tetragonal C₂HfNb (P4/mmm) by r²SCAN → density of states within about 0.4 eV of the Fermi level 0.259 states/eV per atom
monoclinic ordered Hf₀.₅Ti₀.₅N (C2) by r2SCAN+D3(BJ) → density of states within about 0.4 eV of the Fermi level 0.382 states/eV per atom
trigonal AuCuSn₂ (P3m1), Ag dopant on a Cu site (AgCu) (site 3 of 3), 1 out of 9 by r²SCAN → density of states within about 0.4 eV of the Fermi level 0.309 states/eV per atom
monoclinic CGe₃Si₂ (Cm), neutral antisite Ge on the Si sublattice (GeSi) (next to 2 C), 36-atom host supercell by GFN1-xTB (tight binding) → density of states within about 0.4 eV of the Fermi level 0.088 states/eV per atom
hexagonal Ga₃In₂Sc₃ (P6̄m2), Cd dopant on an In site (CdIn) (site 2 of 2), 25% Cd doping by MS2 → density of states within about 0.4 eV of the Fermi level 0.757 states/eV per atom
orthorhombic K₂O₆TiW (Amm2), Cl dopant on an O site (ClO) (next to 1 W), 1 out of 18 by GGA-PBEsol → density of states within about 0.4 eV of the Fermi level 0.037 states/eV per atom
hexagonal NbS₄W (P6̄m2), neutral Li interstitial defect (Liᵢ), 24-atom host supercell by vdW-DF-C09 (remark: doubtful) → density of states within about 0.4 eV of the Fermi level 0.286 states/eV per atom
trigonal As₂Ga₃N (P3m1) by GGA-PBE → density of states within about 0.4 eV of the Fermi level 0.089 states/eV per atom
rhombohedral Al₃O₆Ti (R3), neutral Al vacancy (VAl) (site 3 of 3), 40-atom host supercell by rVV10 (remark: doubtful) → density of states within about 0.4 eV of the Fermi level 0.146 states/eV per atom, spin polarisation near the Fermi level 72.00 %
B2 AlRh (Pm-3m), Pt substituting for Rh, 6.25% Pt by GGA-PBE (remark: doubtful) → density of states within about 0.4 eV of the Fermi level 0.342 states/eV per atom
Sn3C2Ge (P63mc) by r2SCAN+rVV10 → density of states within about 0.4 eV of the Fermi level 0.191 states/eV per atom
TaTi2SnSe8 (P2/m), neutral Li interstitial, 24-atom cell by r²SCAN → density of states within about 0.4 eV of the Fermi level 0.339 states/eV per atom